Σ29 (423)[11-2] symmetric tilt grain boundary in diamond-cubic Ge / DFT-r2SCAN (remark: not checked against measurements) / work of cleaving the perfect crystal on the boundary's planes 2.36 J/m²
gas-phase dissociative ionization e⁻ + SiPh(OMe)3 → SiPh(OMe)2 + OCH3⁺ (rearranged) + 2 e⁻ / PBE0-D3(BJ)//ωB97X-D3(BJ) (remark: not checked against measurements) / thermochemical threshold energy at 0 K 12.30 eV
amorphous InGaZnO4, Ga atom (bonded to 4 O; 2.56 Å from the defect) at interstitial H (charge -1; as a hydroxyl; nearest metals Zn at 2.5 Å, Ga at 2.6 Å, Ga at 2.6 Å, Zn at 2.7 Å and In at 3.0 Å) / HSE06 on r2SCAN geometries (remark: such values missed their lab check; a learned potential made the glass; it may ionize in a larger cell; metals trap two of the electrons, and in HSE06 such forms are almost never as stable as charge +1; includes a lasting rearrangement of the glass) / quadrupole coupling C_Q of ⁷¹Ga 8.3 MHz
the gas-phase dissociative ionization e⁻ + TiOBr2 → TiOBr + Br⁺ + 2 e⁻ / B2GP-PLYP-D3(BJ)//ωB97X-D3(BJ) (remark: not checked against measurements) / thermochemical threshold energy at 0 K 15.75 eV
a Si dangling bond (backed by two N and one O) near the interface of Si2N2O on Si(001), 3.5 Å into the amorphous Si2N2O from interface 1, total charge 0, reaction: Si• + H2O → Si-OH + H / r2SCAN + harmonic transition-state theory (remark: one path at one site in one model; the released atom ends up bonded, not free; only H's modes are counted; no tunnelling; not checked against measurements) / kinetic isotope effect on the forward rate, hydrogen over deuterium (at 125 °C) 5.0 / kinetic isotope effect on the forward rate, hydrogen over deuterium (at 400 °C) 2.7 / kinetic isotope effect on the reverse rate, hydrogen over deuterium (at 125 °C) 1.2 / kinetic isotope effect on the reverse rate, hydrogen over deuterium (at 400 °C) 1.3
Hf0.5Zr0.5O2 (polar orthorhombic Pca2₁) doped with Bi on 18.8% of the cation sublattice and charge-balanced by vacancies on 4.69% of O sites, zero external stress, one Hf13Zr13Bi6O61 SQS supercell, one domain, index 1 for the long axis and 3 for the polar axis, pointing along P relative to fluorite / DFT-PBEsol (remark: not checked against measurements; the polar phase is strongly distorted; uncertain, as one strain is very soft) / piezoelectric constant d33 3.4 pm/V / piezoelectric constant d31 1.8 pm/V / piezoelectric constant d32 -10.3 pm/V / piezoelectric constant d15 -0.7 pm/V / piezoelectric constant d24 8.3 pm/V
a-HfO2 surface covered with fluorine at 6.7 atoms/nm², reaction F* + RuO4 → RuO4F* (bound by one of its O in the place of that F), 1.19 nm² periodic slab, gas held at 10 Pa / transition-state theory on r2SCAN+rVV10 (remark: this method missed its lab check on sticking probabilities; one patch of a glass that a learned potential made; the slab has a lower form) / Arrhenius activation energy of the reaction from the adsorbed state (250 °C) 1.64 eV / log10 of the prefactor of the reaction from the adsorbed state in s⁻¹ (250 °C) 11.7 / log10 of the rate constant of the reaction from the adsorbed state in s⁻¹ (250 °C) -4.1 / log10 of the reverse rate constant in s⁻¹ (250 °C) 9.8 / log10 of the forward rate per site in s⁻¹, ignoring the reverse reaction (250 °C) -6.6
proton dissociation step [Ni(NH3)3(H2O)3]^2+ <=> [Ni(NH3)3(OH)(H2O)2]^+ + H^+ in water / ωB97M-V/SMD//B3LYP-D4 with 12 explicit outer waters (remark: this method missed its lab check; the method's mean absolute error on like measurements is 1.6 log units) / pKa at 25 °C 9.0 / standard Gibbs energy of reaction at 25 °C 51.3 kJ/mol
amorphous SiOₓ with x = 1.5 (modelled as Si44O66), one H2O molecule, at one cell's bottleneck, in a ring of 7 Si and 6 O atoms, centred 1.92 Å from the nearest atom of the undisturbed glass, closest contact H to O 1.60 Å / PBE0-D3(BJ) on r2SCAN+rVV10 geometries (remark: not checked against measurements; the glass is a bond-switching model) / barrier to permeation (highest point of the easiest path through the glass, relative to the free gas) 0.30 eV / barrier to diffusion (highest point of the easiest path through the glass, relative to the lowest site) 0.85 eV
Al_Ni at the (101) twin boundary of MnP-type NiSi, 1 solute atom per 1.01 nm² / DFT-r2SCAN (remark: not checked against measurements; the fracture surfaces are metastable) / Rice-Wang change in the work of separation per solute atom (negative if embrittling) (solute left where the cleavage finds it) -0.38 eV / change in the work of separation per area (solute left where the cleavage finds it) -0.06 J/m² / free-surface segregation energy from a substitutional site in bulk NiSi (negative if bound) (solute left where the cleavage finds it) -2.12 eV
bare Si(100), with buckled dimers (p(2×2)) versus dried amorphous SiO2, with strained, exposed Si and 1.4 free OH per nm², initial uptake of SiCl4 with no inhibitor, precursor pressure at the surface 10 Pa / transition-state theory on r2SCAN+rVV10 (no better than guessing on published processes) (remark: this method missed its lab check on sticking probabilities; first steps on ideal surfaces, not a film's selectivity; one patch of a glass that a learned potential made; the limits are for a further step that takes 1 s or no time; the slab has a lower form; this approach missed its lab check on selectivity; uptake on bare Si may be too low) / lower limit of log10 of the uptake rate on bare Si over that on dried SiO2 (400 °C) 1.9 / lower limit of log10 of the uptake rate on bare Si over that on dried SiO2 (500 °C) 1.9 / lower limit of log10 of the uptake rate on bare Si over that on dried SiO2 (600 °C) 1.7 / upper limit of log10 of the uptake rate on bare Si over that on dried SiO2 (400 °C) 3.4 / upper limit of log10 of the uptake rate on bare Si over that on dried SiO2 (500 °C) 4.1 / upper limit of log10 of the uptake rate on bare Si over that on dried SiO2 (600 °C) 3.7
gas-phase dissociative ionization e⁻ + AlPhCl → AlCl + Ph⁺ + 2 e⁻ / ωB97M-V//ωB97X-D3(BJ) (remark: not checked against measurements) / thermochemical threshold energy at 0 K 9.82 eV
a free-standing (110) film of 10 cation layers cut from rock salt (Fm-3m) MgO, 2×2 cell, with 2 × (O added as a peroxide) on each face per 50 Å² cell / r2SCAN+rVV10 (remark: not checked against measurements) / spacing between cation layers 1 and 2 (counted from the surface, mean of both faces) 1.578 Å / spacing between cation layers 2 and 3 (counted from the surface, mean of both faces) 1.481 Å / spacing between cation layers 3 and 4 (counted from the surface, mean of both faces) 1.485 Å / spacing between cation layers 4 and 5 (counted from the surface, mean of both faces) 1.480 Å / spacing between cation layers 5 and 6 (counted from the surface, mean of both faces) 1.483 Å
titanium trialuminide (#139), Cl dopant on an Al site, the 4d Al site, D022 structure / DFT-r2SCAN / relaxation volume (256-site supercell) 3.4 Å³ / distance from the defect atom to the nearest Ti atom 2.80 Å
clean α-Al2O3(0001) surface, C atom (bonded to 3 H and C; 3.1 Å above the adsorbate-free surface's top heavy atom) of intact adsorbed Ru(EtCp)2, adsorption density 0.73 nm⁻² / r2SCAN ΔSCF on r2SCAN+rVV10 geometries (remark: its lab check passed, but had no case like this) / core-level C 1s binding energy (from the vacuum level of the adsorbate-free surface, calibrated to one measured line) 290.26 eV
LaNiSi (I41md), r2SCAN structure / PBEsol + Boltzmann transport with a constant mean free path (remark: not checked against measurements) / transverse orbital magnetoresistance Δρ/ρ (averaged over three axes, with field times mean free path at 100 T nm) 1.1 % / transverse orbital magnetoresistance Δρ/ρ (averaged over three axes, with field times mean free path at 1000 T nm) 34 % / longitudinal orbital magnetoresistance Δρ/ρ (averaged over three axes, with field times mean free path at 100 T nm) 0.34 % / longitudinal orbital magnetoresistance Δρ/ρ (averaged over three axes, with field times mean free path at 1000 T nm) 8.1 %
amorphous Ta2O5 with 4.7×10¹⁴ OH/cm², reaction O-Hf(C5H5)(NMe2)2* + H2O → O-Hf(C5H5)(NMe2)(OH)* + HNMe2 (co-reactant's ligand exchange; following O-H* + HfCp(NMe2)3 → O-Hf(C5H5)(NMe2)2* + HNMe2; the grafted Hf is bonded to one O of the surface), A = 1.27 nm² per surface cell / ωB97M-V//r2SCAN+rVV10 (remark: not checked against measurements; one patch of a glass that a learned potential made; other bonds change too) / reaction energy (from the separated reactants to the separated products) 0.06 eV / reaction energy (from the separated reactants to the adsorbed products, before desorption) -1.34 eV / desorption energy of the gaseous product 1.40 eV
initially clean Al(110) after adsorption of 1.1 F atoms per nm², surface area of 0.90 nm² per cell / r2SCAN+rVV10 / mean Bader charge (added F bonded to 1 Al) -0.92 e / mean F-Al bond length (added F bonded to 1 Al) 1.669 Å
gas-phase reaction Y(OMe)3 → Y(OMe)2 + OMe / CCSD(T)//PBE0-D3(BJ) (remark: not checked against measurements) / bond dissociation enthalpy at 298 K 462.6 kJ/mol
InP (F-43m) with Si on 3.12% of the P sites (6.1×10²⁰ cm⁻³), periodic array of neutral dopants, at the undoped r2SCAN+rVV10 lattice, no spin-orbit coupling / LAK on r2SCAN geometries (remark: the same calculation in HSE06 missed its lab check) / rise of the absorption edge (undoped host with as many holes in rigid bands) 0.315 eV / optical effective mass (undoped host with as many holes in rigid bands) 0.551 m_e / unscreened plasma energy (undoped host with as many holes in rigid bands) 1.24 eV
oxidative addition CuI(g) + H2(g) → CuH2I(g) / CCSD(T)//ωB97X-D3(BJ) (remark: the same calculation in ωB97M-V missed its lab check on activation energies; a large T1 diagnostic; its basis overbinds saddles with such heavy atoms, so the barrier is probably too low) / activation enthalpy at 298 K (from separated reactants, triplet path) 329.4 kJ/mol
polar orthorhombic (Pca21) HfO2 with Al on 3.12% of the cation sites and Nb on 3.12% of the cation sites, stress-free, Hf30AlNbO64 SQS supercell, one configuration / DFT-HSE06 (remark: not checked against measurements) / lattice constant a 5.247 Å / lattice constant b 5.016 Å / lattice constant c 5.050 Å
the gas-phase dissociative electron attachment e⁻ + InH3 → InH2 + H⁻ / B2GP-PLYP-D3(BJ)//ωB97X-D3(BJ) (remark: not checked against measurements) / thermochemical threshold energy at 0 K 2.44 eV
clean (100)-oriented TiN surface, tricarbonyl(2,3-dimethylbutadiene)ruthenium adsorbed on a full inhibitor layer of ethanol (bound by EtOH → C2H5O* + ½ H2; 6.7 per nm²), less one molecule per cell,, 1.78 nm² periodic slab, gas held at 10 Pa / transition-state theory on r2SCAN+rVV10 (remark: not checked against measurements; its electronic state is in doubt; with estimated vibrations) / log10 of the equilibrium fractional coverage by the intact molecule, ignoring reactions (250 °C) -9.3